Calculated properties

| crystal | symmetry | case | theory | remark | substitution energy E_sub [eV] |
|---|---|---|---|---|---|
| In3Ga3PAs5 | Cm, monoclinic | Al atom occupying a Ga lattice site (AlGa) (site 2 of 3), site fraction 1/9 | DFT (LDA) | doubtful: it includes the strain energy of another functional's geometry | -0.36 |
| TiIr2RhAl4 | R-3m, rhombohedral | Ga atom occupying an Al lattice site (GaAl) (8-fold site), site fraction 1/16 | hybrid DFT (HSE06) | not the ground state; doubtful: it includes the strain energy of another functional's geometry | 0.36 |
| Ba4In2O | I41/amd, tetragonal | Zn atom occupying an In lattice site (ZnIn), site fraction 1/8 | PET-OMAD-S (machine-learned potential) | - | 0.95 |
| InCuHfSe3 | Cmcm, orthorhombic | Pb atom occupying an In lattice site (PbIn), site fraction 1/6 | DFT (r2SCAN) | - | 0.68 |
| PbFCl-type YSF | - | As atom occupying a S lattice site (AsS), site fraction 1/8 | DFT (LDA) | doubtful: it includes the strain energy of another functional's geometry | 3.67 |
| YPdZn | P31m, trigonal | Sc atom occupying an Y lattice site (ScY), site fraction 1/9 | DFT-PBEsol | - | 0.22 |
| In6P2AsSb3 | Pmm2, orthorhombic | Pb atom occupying an In lattice site (PbIn) (site 6 of 6), site fraction 1/12 | DFT (r2SCAN) | - | 1.19 |
| RuPdGeSi | Pmn21, orthorhombic | Pb atom occupying a Si lattice site (PbSi), site fraction 1/8 | DFT-PBEsol | - | 2.45 |
| BaPbZr2O6 | Cm, monoclinic | H atom occupying an O lattice site (HO) (site 4 of 4), site fraction 1/18 | DFT (r2SCAN) | - | 5.53 |
| WMo2SnS8 | P-6m2 | Br substituting for S (site 1 of 4), 1 in 24 | rVV10 | - | 1.57 |
| IrAs3 | Im-3 | Co substituting for Ir, 1 in 8 | r²SCAN+rVV10 | - | 0.88 |
| Sr2Ag4ZnSn3 | C222, orthorhombic | Ba atom occupying a Sr lattice site (BaSr), site fraction 1/6 | DFT (r2SCAN) | - | -0.14 |
| Hf2Ge | I4/mcm, tetragonal | Ir atom occupying a Hf lattice site (IrHf), site fraction 1/16 | DFT (r2SCAN) | - | 1.32 |
| beta-Sr2SiO4 | P21/c | Ru substituting for Sr (17-fold site), 1 in 8 | hybrid DFT (HSE06) | - | 7.19 |
| ordered Cd0.2Hg0.4Zn0.4Se | F222, orthorhombic | As atom occupying a Se lattice site (AsSe) (next to 2 Hg and 2 Zn), site fraction 1/15 | DFT (r2SCAN) | - | 1.66 |
| cubic BaZrO3 | - | Li atom occupying a Zr lattice site (LiZr), site fraction 1/8 | r²SCAN+rVV10 | - | 12.15 |
| BaPd3Ga2 | P6/mmm | Al substituting for Ga, 1 in 12 | DFT-PBEsol | - | -0.09 |
| hexagonal Ga2S3 | - | B atom occupying a Ga lattice site (BGa) (site 2 of 2), site fraction 1/12 | DFT (r2SCAN) | - | 1.34 |
| Zn2Al7 | P-31m, trigonal | Ni atom occupying a Zn lattice site (NiZn), site fraction 1/6 | MACE-MPA-0 (machine-learned potential) | - | -0.71 |
| skippenite (Bi2Se2Te) | R-3m | Si substituting for Se, 1 in 14 | PET-OMAD-S+D3(BJ) (machine-learned potential) | - | 1.70 |
| Si4CGe3 | I-42m, tetragonal | B atom occupying a C lattice site (BC), site fraction 1/8 | DFT (LDA) | doubtful: it includes the strain energy of another functional's geometry | -0.12 |
| Y2Sc6O | Fm-3m, cubic | Ti atom occupying an Y lattice site (TiY), site fraction 1/8 | hybrid DFT (HSE06) | - | 0.24 |
| Pb5SnS2Te4 | Pm, monoclinic | Na atom occupying a Pb lattice site (NaPb) (site 3 of 5), site fraction 1/10 | r²SCAN+rVV10 | - | -0.67 |
| TlCdZrF7 | Cmcm, orthorhombic | Zn atom occupying a Cd lattice site (ZnCd), site fraction 1/4 | SOGGA11 | doubtful: it includes the strain energy of another functional's geometry | 0.59 |
| Sr2SeBr2 | - | Cl atom occupying a Br lattice site (ClBr) in a sheet, site fraction 1/14 | r²SCAN+D3(BJ) | - | -0.40 |
| In6GaSb7 | C2/m, monoclinic | Hg atom occupying an In lattice site (HgIn) (site 1 of 3), site fraction 1/18 | r²SCAN+D4 | - | 0.43 |
| alpha-quartz SiO2 | P3221 | Be substituting for Si, 1 in 9 | DFT-PBEsol | - | 6.31 |
| SnW2MoS8 | Pmm2, orthorhombic | Sb atom occupying a W lattice site (SbW) (site 1 of 2), site fraction 1/4 | HSE06+D3(BJ) | - | 4.24 |
| ordered ZnSe0.75Te0.25 | Pmm2, orthorhombic | I atom occupying a Te lattice site (ITe), site fraction 1/4 | r²SCAN+D3(BJ) | - | 0.93 |
| L12 CrPd3 | Pm-3m, cubic | W atom occupying a Cr lattice site (WCr), site fraction 1/8 | PET-OMat-S (machine-learned potential) | - | -0.22 |
| Ag5In | R32, rhombohedral | Cd atom occupying an In lattice site (CdIn), site fraction 1/4 | hybrid DFT (HSE06) | - | 0.05 |
| AuCu6Sn5 | Pm | In substituting for Sn (site 4 of 5), 1 in 10 | r²SCAN+SOC | doubtful: it includes the strain energy of another functional's geometry | -0.05 |